According to PBEsol+SOC, Co2Pt in C2/m has a magnetic moment of 1.2 μB/atom.
According to DFT (PBEsol), Fe5Al6 in Immm has a magnetic moment of 0.4 μB/atom.
At the TPSS level, tetragonal Ga4WCrTi4 in No. 83 shows a magnetic moment of 0.3 μB/atom.
At the DFT (PBEsol) level, Ta3VMn4Co8 in Pm-3m shows a magnetic moment of 1.4 μB/atom.
According to DFT (PBEsol), orthorhombic Pd2Ni3Fe3 in No. 65 has a magnetic moment of 1.4 μB/atom.
At the BEEF-vdW level, orthorhombic Ni2Co2Ru3Fe in No. 42 shows a magnetic moment of 0.6 μB/atom.
At the DFT (PBEsol) level, scheelite-type UGeO4 shows a magnetic moment of 0.3 μB/atom.
According to r2SCAN meta-GGA, the rock salt neptunium monoantimonide(001) surface (18.4 Å thick film) has a magnetic moment of 2.0 μB/atom.
According to r2SCAN meta-GGA, the rhombohedral NiCo5Ru(11-20) surface in No. 160 (6.3 Å thick film) has a magnetic moment of 1.5 μB/atom.
According to DFT (PBEsol), cubic MoSe2 (molybdenum(IV) selenide) in No. 205 has a magnetic moment of 0.6 μB/atom.
At the r2SCAN meta-GGA level, a film, in (110) orientation, of Al3Ni2Mn (slab thickness of about 8 Å) shows a magnetic moment of 0.5 μB/atom.
At the r2SCAN+rVV10 level, monoclinic ReMn3O6 in No. 14 (remark: not the ground state; doubtful: the run may have ended in a false, metastable or unconverged electronic or spin state) shows a magnetic moment of 1.0 μB/atom.
At the DFT (PBEsol) level, monoclinic CuNi2 in No. 15 shows a magnetic moment of 0.3 μB/atom.
At the DFT (PBEsol) level, the tetragonal UPTe(100) surface in No. 139 (4.0 Å thick film) shows a magnetic moment of 0.8 μB/atom.
According to r2SCAN+SOC, orthorhombic Sn2PtCo3U4 in No. 38 (remark: doubtful) has a magnetic moment of 0.2 μB/atom.
According to PBEsol+SOC, monoclinic CoZnAg2TeO6 in No. 5 has a magnetic moment of 0.3 μB/atom.
According to DFT (PBEsol), cubic AlV4Se8 in No. 216 has a magnetic moment of 0.4 μB/atom.
According to BEEF-vdW, a two-dimensional (2D) nanosheet of trigonal Mn2CdBr6 in No. 162 (1-layer) has a magnetic moment of 1.1 μB/atom.
At the r2SCAN meta-GGA level, orthorhombic Ni2PtCo3Fe2 in No. 65 shows a magnetic moment of 1.7 μB/atom.
According to r2SCAN meta-GGA, the hexagonal Ga3CoLa3Ge2(10-10) surface in No. 189 (12.4 Å thick film) has a magnetic moment of 0.1 μB/atom.
At the r2SCAN meta-GGA level, a (001) film of Co2Ni (about 10 Å thick ({100} on the underlying cubic axes)) shows a magnetic moment of 1.4 μB/atom.
At the DFT (PBEsol) level, the rhombohedral Al4AgCo2(11-20) surface in No. 166 (7.0 Å thick film) shows a magnetic moment of 0.2 μB/atom.
According to HISS, the (110) surface of NbMnCoGa in F-43m (4.2 Å film) has a magnetic moment of 1.0 μB/atom.
According to r2SCAN+rVV10, the tetragonal Co4RuZr5(110) surface in No. 123 (4.5 Å thick film) has a magnetic moment of 0.0 μB/atom.